Simulation summary

Task: estimate the r2SCAN result for BaRhSi₂ in #63.
Answer: colour CIELAB (L*) 68, colour CIELAB (a*) 5, colour CIELAB (b*) 0.00 and colour CIELAB (C*) 5

Q: What does r2SCAN give for LaNiAl in #14?
A: The colour CIELAB (L*) is 77, the colour CIELAB (a*) is -1, the colour CIELAB (b*) is 0.00 and the colour CIELAB (C*) is 1.

Q: What does r2SCAN give for LaRuAl4 in Pmma?
A: The colour CIELAB (L*) is 77, the colour CIELAB (a*) is 1, the colour CIELAB (b*) is 1 and the colour CIELAB (C*) is 1.

Task: estimate the r2SCAN result for AlB2-type calcium disilicide in #191.
Answer: colour CIELAB (L*) 79, colour CIELAB (a*) 5, colour CIELAB (b*) 35 and colour CIELAB (C*) 36

Task: estimate the r2SCAN result for TiPt₂Cu in #139.
Answer: colour CIELAB (L*) 80, colour CIELAB (a*) -2, colour CIELAB (b*) 1 and colour CIELAB (C*) 2

Q: What does r2SCAN give for CaNi2SiP in I4mm?
A: The colour CIELAB (L*) is 65, the colour CIELAB (a*) is 11, the colour CIELAB (b*) is -5 and the colour CIELAB (C*) is 12.

Q: What does r2SCAN give for La₃Ni₂Ge₄ in #12?
A: The colour CIELAB (L*) is 71, the colour CIELAB (a*) is 0.00, the colour CIELAB (b*) is -2 and the colour CIELAB (C*) is 2.

Task: estimate the r2SCAN result for HfCu₄In in #216.
Answer: colour CIELAB (L*) 87, colour CIELAB (a*) -1, colour CIELAB (b*) 8 and colour CIELAB (C*) 8

Task: estimate the r2SCAN result for TaRhB₂ in #62.
Answer: colour CIELAB (L*) 80, colour CIELAB (a*) 1, colour CIELAB (b*) 6 and colour CIELAB (C*) 6

Task: estimate the r2SCAN result for La₂Ru₂Sn₂N in #12.
Answer: colour CIELAB (L*) 74, colour CIELAB (a*) -1, colour CIELAB (b*) -1 and colour CIELAB (C*) 1

Q: What does r2SCAN give for Y2Cu2B2CN in P4mm?
A: The colour CIELAB (L*) is 73, the colour CIELAB (a*) is 7, the colour CIELAB (b*) is 11 and the colour CIELAB (C*) is 13.

Q: What does r2SCAN give for W₂Fe in #140?
A: The colour CIELAB (L*) is 81, the colour CIELAB (a*) is 0.00, the colour CIELAB (b*) is 3 and the colour CIELAB (C*) is 3.